DFT results

Crystal, Symmetry, Case, Functional, Remark, Result
the reaction CH3CH(CH3)NH2* → CH3CH(CH3)NH* + H* on Ni/Si-terminated NiSi(010) (axes b < a < c), -, -, RPBE//rev-vdW-DF2, not checked against measurements, "energy change of the surface reaction, each species adsorbed on its own -0.13 eV"
HfO2/Si(001), -, O atom (bonded to 1 Si at 1.63 Å and 1 Hf at 2.08 Å with an angle of 131°; 2.0 Å from the defect's centre; 0.9 Å into the amorphous HfO2 from the interface) at a Si vacancy (charge 0; 0.4 Å into the Si from the interface) in a stack, PBEsol ΔSCF on HSE06 geometries, atoms' shifts narrowly missed their lab check; one small model of the interface, "O 1s core-level shift relative to the same atom in the defect-free structure -1.50 eV; ΔE_B^initial(O 1s) vs. the same atom without the defect -1.38 eV; screening part of the defect-induced O 1s core-level shift (same atom, with vs. without the defect) -0.12 eV"
the aqueous cleavage of the Si-Si bond of SiF3-SiH3 (a cluster model of silicon) by HF with H3O⁺, -, "3 further explicit waters, etchant at 1 mol/L, its parts already together, associative path", B3LYP-D4/C-PCM, this method missed its lab check, free energy rise between the two structures that determine the ωB97M-V barrier (25 °C) 160.9 kJ/mol
"wurtzite ZnO, clean (10-10) surface", -, "ordered monolayer of the thiol C6H6S (R-SH → RS* + H*, R = phenyl, H* on a surface anion), 2.98 molecules per nm², 1 per cell", rev-vdW-DF2, -, average number of bonds formed with the substrate 2 per molecule; average S–Zn bond length (molecule–surface) 2.41 angstrom
wurtzite AlN co-doped with Zn (8.33% of cation sites) and Ti (8.33% of cation sites), -, "(0001) film at 0% biaxial strain, one quasi-random Al40Zn4Ti4N48 cell, uniform polarization reversal through the layered hexagonal structure", HSE06 on r2SCAN+rVV10 geometries, not checked against measurements, energy barrier for polarization reversal 354.0 meV per formula unit
glassy InGaZnO4, -, "O atom (bonded to 1 In, 1 Ga and 1 Zn; 3.62 Å from the defect) at an O vacancy with one H 4.0 Å away (charge -1; as H on metal; the missing O was bonded to 1 In, 1 Ga and 1 Zn; the metals nearest to the vacant site are Ga at 1.4 Å, In at 1.7 Å, Zn at 2.2 Å, Zn at 3.3 Å and In at 3.5 Å)", LAK on r2SCAN geometries, "such values missed their lab check; a learned potential made the glass; metals trap two of the electrons, and in HSE06 such forms are almost never as stable as charge +1", electric quadrupole coupling constant C_Q of the O-17 nucleus 4.22 MHz
low-cristobalite SiO2(101) (single-silanol coverage: 4.9 nm⁻²), -, "band of the Si-O stretch of OH bonded to Si (mixed with the motion of the slab's own bonds; bend of OH bonded to Si; 2 modes per cell) at the reacting site before the step O-SiMe3* + GaMe3 → O-GaMe2* + SiMe4 (earlier: SiMe3(NMe2) binds at O-H and loses NMe2 as HNMe2), 1.6 nm² cell", r2SCAN+rVV10, such values missed their lab check in r2SCAN+rVV10, harmonic frequency ω of the band's lowest-frequency mode 952 cm^-1; harmonic vibrational frequency of the band's highest mode 979 cm^-1
the reaction H2O2* → OOH* + H* on Rh(111) precovered with 1.9 (MeCp) per nm², -, 1.57 nm² cell, RPBE//rev-vdW-DF2, any barrier to entering the layer is left out, transition-state energy referenced to the vapour-phase reactant 0.56 eV
BH3* → BH2* + H* on Mo(321) precovered with 3.6 N(CH3)2/nm², -, 1.11 nm² cell, r2SCAN+rVV10//rev-vdW-DF2, the same calculation in rev-vdW-DF2 missed its lab check on clean surfaces' barriers, "activation energy from the adsorbed reactant 0.01 eV; transition-state destabilisation relative to the clean surface, both energies referenced to the gas (positive = less stable) 0.17 eV"
pristine Ta(110), -, "surface Ta atom (bonded to 10 Ta, and to N of the adsorbate; 0.1 Å above the adsorbate-free surface's top heavy atom) beside intact adsorbed pyridine, coverage 0.81 per nm²", RPBE ΔSCF on r2SCAN+rVV10 geometries, "its lab check passed, but had no case like this", "Ta 4f7/2 binding energy (referenced to the Fermi level, calibrated to one measured line) 22.27 eV; Ta 4f7/2 core-level shift with respect to the substrate line 0.70 eV"
substitutional F on the O site in amorphous Ga-Zn-O (Ga:Zn = 5:1), -, "at an O site originally bonded to Ga at 1.84 Å, Ga at 1.92 Å, Ga at 1.96 Å", HSE06 (relaxed in HSE06), a learned potential made the glass; not checked against measurements; one site in one model, "Fermi level, counted upwards from the conduction band minimum, at which the ion takes two electrons and parts into a neutral O vacancy and a distant ion (charge +1) 0.25 eV"
diamond(001)-2×1 with H on all other surface sites, -, "reaction H(g) + F* → HF(g) (abstraction by a radical) at a surface C atom, a neighbouring C bears H, 1.01 nm² cell", rev-vdW-DF2//r2SCAN+rVV10, r2SCAN+rVV10 missed its lab check on barriers, "activation barrier relative to the adsorbed state 0.72 eV; relative energy of the transition state (zero = separated reactants) 0.65 eV; energy barrier of the reverse surface reaction, from adsorbed products 1.90 eV; overall activation energy, largest rise from any state to a later one, with desorption included 0.72 eV"
single F atom adsorbed on Os(0001), -, -, r2SCAN+rVV10, -, "shortest distance to an Os atom at the transition state of the lowest-barrier hop 2.05 angstrom; vertical distance above the clean surface's outermost atom at the saddle of the minimum-barrier hop 1.80 angstrom; QTAIM (Bader) charge at the saddle point of the lowest-barrier hop -0.65 e; adatom local spin magnetic moment, magnitude, by Hirshfeld analysis at the saddle of the minimum-barrier hop 0.00 μB"
"bare θ-TaN(0001), ending in Ta", -, "surface Ta atom (bonded to H and 3 N, and to C and Si of the adsorbate; 0.1 Å above the adsorbate-free surface's top heavy atom) beside reacted SiMe3(NMe2) (split into C4H12NSi (on Ta), CH2 (on Ta) and H (on Ta)), coverage 1.12 per nm²", r2SCAN on r2SCAN+rVV10 geometries, "the surface is metastable, as it has a lower form; other products may be lower", "ground-state q_Bader(Ta) 0.90 e; net Bader charge of the core-ionized tantalum atom, core-hole charge included 0.23 e"
breaking of the Si-O bond of Si(OH)3-OH with H3PO4 as the aqueous etchant, -, "2 further explicit waters, etchant at 1 mol/L, associative path", ωB97M-V/C-PCM//B3LYP-D4, this method missed its lab check, "ΔG‡(25 °C, largest rise from reactants or any earlier minimum) 50.4 kJ/mol; per-bond log10 TST rate (rate in s⁻¹) for 1 M etchant at T = 25 °C 4.0"
cubic ruthenium monoaluminide, Pm-3m, "randomly distributed substitutional Pt on Ru sites, 2.8 per 100 lattice sites, or 6% of the Ru sites", r2SCAN on PBEsol geometries, -, density of states at the Fermi level 0.72 states/(eV atom)